Calculated properties

Calculations on gaseous Mo(OMe)4⁺ (doublet, cation of: tetramethoxomolybdenum) with ωB97X-D3(BJ) yield a zero-point vibrational energy of 4.590 eV.

With DFT-LDA, we obtain for perovskite SrTiO3 with 2 Zr for Ti in 8 formula units (one quasi-random cell, stress-free, space group Cmc21, pseudocubic axes a ≤ b ≤ c) (remark: the same calculation in PBEsol on the r2SCAN+rVV10 structure missed its lab check; its symmetry isn't settled) an ε∞ along a of 5.77, a high-frequency dielectric constant along b of 5.77 and a high-frequency relative permittivity parallel to the c axis of 5.51.

Calculations on the surface reaction H2O_ads + Cl_ads → HCl_ads + OH_ads on Si-terminated tetragonal MoSi2(112) with rev-vdW-DF2 (remark: not checked against measurements) yield a ΔEr (each adsorbed species calculated separately) of 0.33 eV.

Calculations on the etch step (*N)2(*NH)SnF + HF(g) → (*N)2SnF2···*NH2 (HF adding across the Sn-N back bond (to *NH); Sn in place of the reacting Si atom) on (0001) face of beta-Si3N4 carrying 6.0 NH2 and 6.0 NH groups per square nanometer (1.50 nm² cell) with r²SCAN+rVV10 (remark: the saddle may be that of another motion; charges from the smooth valence density) yield a Bader effective charge of the reacting Sn atom at the reaction's saddle point of 2.29 e, a Bader effective charge of the reacting N atom at the reaction's saddle point of -1.76 e, a Bader effective charge of the reacting F atom at the reaction's saddle point of -0.80 e and a Bader effective charge of the reacting H atom at the reaction's saddle point of 0.70 e.

With RPBE on rescaled r²SCAN geometries, we obtain for the pair formed by an off-center S_Al substitutional defect and an interstitial N atom in Al [Fm-3m, cubic] (108-site supercell) (remark: not checked against measurements; takes r2SCAN's k-mesh correction, which is too large for this functional; may include binding to the vacancy beside S; only an order of magnitude, with no vibrational entropy) a log₁₀ K_pair at 100 °C (dilute-limit equilibrium ratio of pair concentration to the product of isolated-solute concentrations, all per host atom) of 5.4 and a log₁₀ K_pair at 400 °C (dilute-limit equilibrium ratio of pair concentration to the product of isolated-solute concentrations, all per host atom) of 3.1.

With rev-vdW-DF2, we obtain for F in place of one Si atom 4.4 Å below the Si-terminated C54-TiSi2(111) surface (axes a < b < c) (remark: this method missed its lab check on pure metals; the clean surface is partly reconstructed) a substitution energy of F for Si (F referenced to gas-phase HF minus ½ H2, Si to solid Si) of 1.88 eV.

Calculations on bis(ethylcyclopentadienyl)ruthenium adsorbed on a full inhibitor layer of butanethiol (bound by BuSH + OH* → C4H9S* + H2O; 3.1 per nm²), less one molecule per cell, on OH-terminated amorphous Ta2O5 (4.7 OH nm⁻²) (1.27 nm² cell, gas at 10 Pa) with transition-state theory on ωB97M-V//r²SCAN+rVV10 (remark: not checked against measurements; one patch of a glass that a learned potential made; the slab has a lower form; with estimated vibrations) yield a log10 θeq of the intact molecule at 250 °C, neglecting reactions of -0.4.

Calculations on adsorbed CH3NH2 on Cu(111) with rev-vdW-DF2 (remark: this method missed its lab check on binding energies) yield an adsorption free energy in the harmonic approximation at 200 °C and 10 Pa of 0.39 eV, an adsorption free energy in the harmonic approximation at 300 °C and 10 Pa of 0.63 eV and an adsorption free energy in the harmonic approximation at 400 °C and 10 Pa of 0.86 eV.

With B3LYP-D4/C-PCM with no outer waters, we obtain for [WO(C2O4)(OH)2(H2O)](aq) (distorted octahedral, singlet, ligand bound by 2 carboxyl O; ligand, in any protonation state: oxalate) a largest harmonic vibrational wave number ν̃ of 3810 cm-1.

Calculations on the reaction Si-H* + SiH2(NEt2)2 → Si-SiH2(NEt2)* + HNEt2 (ligand exchange on a hydrogen-ended surface) on Si(111), with one H on each top Si atom (1.15 nm² cell) with r²SCAN+rVV10 (remark: its k-points omit Γ, so the gap may be too wide) yield a slab HOMO energy vs. vacuum before reaction of -5.05 eV, a lowest unoccupied orbital energy of the unreacted slab on the vacuum scale of -3.62 eV, a vacuum-referenced highest occupied level of the reacted slab once any volatile product has desorbed of -4.67 eV and a slab LUMO energy relative to vacuum after the reaction step (any gaseous product removed) of -3.25 eV.

With r²SCAN + T-matrix and Boltzmann transport, we obtain for a substitutional oxygen impurity at the nitrogen site in B1 N1 [F-43m, cubic] (charge +1, no free-carrier scattering, 1e20 defects/cm³) (remark: this method missed its lab check on dopants that give free carriers; the defect's scattering is probably a little low) a mean phonon-defect scattering rate τ⁻¹ at a frequency of 3 THz of 0.018 ns⁻¹, a mean phonon-defect scattering rate τ⁻¹ at a frequency of 4 THz of 0.062 ns⁻¹, a mean phonon-defect scattering rate τ⁻¹ at a frequency of 6 THz of 0.36 ns⁻¹, a mean phonon-defect scattering rate τ⁻¹ at a frequency of 8 THz of 1.3 ns⁻¹, a mean phonon-defect scattering rate τ⁻¹ at a frequency of 12 THz of 12 ns⁻¹ and a mean phonon-defect scattering rate τ⁻¹ at a frequency of 16 THz of 73 ns⁻¹.

Calculations on the gas-phase dissociative electron attachment e⁻ + 4-ClC6H4NH2 → C6H6N⁻ (SMILES Nc1cc[c]cc1) + Cl (parent molecule: 4-chloroaniline) with B2GP-PLYP-D3(BJ)//ωB97X-D3(BJ) (remark: not checked against measurements) yield a thermochemical onset at 0 K of 3.20 eV.

With r2SCAN meta-GGA, we obtain for polar orthorhombic (Pca21) HfO2 ((111) film at 0% biaxial strain, uniform polarization reversal with the polar and spacer layers swapping roles) (remark: the same calculation in r2SCAN+rVV10 missed its lab check; another path to the same state is lower; real films switch at far lower fields) an intrinsic coercive field from the maximum slope of the switching path, forward of 14.4 MV/cm and a backward intrinsic coercive field (maximum-slope estimate from the switching path) of 14.5 MV/cm.

With r2SCAN meta-GGA, we obtain for wurtzite ZnO with Cd on 25% of the cation sites ((0001) film at -2% biaxial strain, one quasi-random Zn36Cd12O48 cell) (remark: not checked against measurements) a clamped static relative permittivity perpendicular to the c axis of 9.52 and a static relative permittivity εr along c at constant strain of 10.26.

With r²SCAN+rVV10//rev-vdW-DF2, we obtain for SiHCH3(a) → SiCH3(a) + H(a) on the Si-terminated (111) face of NiSi2 (remark: the same calculation in rev-vdW-DF2 missed its lab check) an activation energy (Ea) relative to the adsorbed reactant state of 0.44 eV.

With r2SCAN meta-GGA, we obtain for a ruthenium interstitial in rutile (TiO2) (remark: the spin is unsure; a lower state may be missing) a number of unpaired electrons (q = +6) of 2, a number of unpaired electrons (q = +5) of 3, a number of unpaired electrons (q = +4) of 2, a number of unpaired electrons (q = +3) of 1, a number of unpaired electrons (q = +2) of 0.0 and a number of unpaired electrons (q = +1) of 1.

Calculations on a Ga atom (neighbours O at 1.89, 1.89, 1.97 and 2.01 Å; H at 1.62 Å; nearest metal Zn at 2.93 Å; 1.62 Å from the defect) at interstitial H (charge -1; as H on metal; nearest metals Ga at 1.6 Å, Zn at 2.4 Å, Zn at 2.4 Å, Zn at 2.8 Å and In at 3.0 Å) in amorphous InGaZnO4 of low density (5.24 g/cm³) with LAK on r²SCAN geometries (remark: such values missed their lab check; a learned potential made the glass; usually not the lowest form at this charge) yield a ⁷¹Ga C_Q of -22.5 MHz and a quadrupole asymmetry parameter η of 0.60.

Calculations on PH2* → PH* + H* on Al/Rh-terminated RhAl(110) with rev-vdW-DF2 (remark: not checked against measurements) yield a ΔEr (each adsorbed species calculated separately) of 0.02 eV.

With PBEsol + Boltzmann transport, we obtain for MgZn2-type LuOs2 (remark: the same calculation in r2SCAN missed its lab check; the mean free path is too short for Boltzmann transport to be reliable) a phonon-limited electron mean free path at 295 K along the a axis, calculated as ρλ divided by the phonon-limited resistivity of 1.64 nm, a λc at 295 K, electron mean free path from (ρλ)_c/ρph,c of 1.62 nm, a current-weighted average electronic mean free path in the a direction at 295 K of 1.96 nm and a current-weighted electron MFP along c at 295 K of 1.82 nm.

With PBEsol ΔSCF on r²SCAN+rVV10 geometries, we obtain for a surface Si atom (bonded to 3 Co and 3 Si, and to O of the adsorbate; 0.2 Å below the adsorbate-free surface's top heavy atom) beside intact adsorbed CF3COOH on bare CoSi2(111), ending in a Si-Co-Si trilayer (coverage 0.91 per nm²) (remark: its lab check passed, but had no case like this; at best metastable, as a reacted form is lower) a Si 2p3/2 BE (vs. EF, one-point calibration to experiment) of 99.89 eV and a XPS chemical shift of Si 2p3/2 from the substrate component of 0.31 eV.

With PBE0-D3(BJ), we obtain for the gas-phase reaction P(OMe)3 + H2O → P(OH)(OMe)2 + MeOH (remark: not checked against measurements) a ΔrH(298 K) of 5.7 kJ mol⁻¹ and a ΔrS(298 K, 1 bar) of 15 J/(mol K).

Calculations on an interstitial N2 molecule in amorphous In-Ga-Zn oxide (In:Ga:Zn = 2:1:2) (charge 0, as an N2 molecule, with N bonded to no metal, and N bonded to no metal) with r2SCAN meta-GGA (remark: a learned potential made the glass) yield a nitrogen–nitrogen bond length of 1.094 Å, a highest harmonic vibrational frequency of the defect atoms (host fixed) of 2394 cm-1 and an average net Bader charge on that N of -0.03 e.

Calculations on a two-atom system of uncharged H and Se in free space (lowest electronic state found, relative to the separate atoms) with scalar-relativistic PBE0 (remark: not checked against measurements) yield an E_int at R = 1.2 Å of -2.094 eV.

Calculations on Ge-Si bond breaking by F⁻(aq) in SiGe modeled as a GeH(SiH3)F-SiH3 cluster (3 further explicit waters, etchant at 1 mol/L, associative path) with ωB97M-V/SMD//B3LYP-D4 (remark: this method missed its lab check; ωB97M-V's barriers for Ge and SiGe are far above those from measured etch rates) yield a gas-phase electronic energy component of the Gibbs free energy of activation at 25 °C of 10.8 kJ mol⁻¹, a continuum solvation term of the activation Gibbs energy ΔG‡ at 25 °C of 76.5 kJ mol⁻¹, a ΔZPE term of the free-energy barrier ΔG‡ at 25 °C of -3.3 kJ mol⁻¹, a thermal enthalpy term ΔH‡_therm of the Gibbs energy of activation at 25 °C of -2.6 kJ mol⁻¹ and a −TΔS‡ at 25 °C of 61.8 kJ mol⁻¹.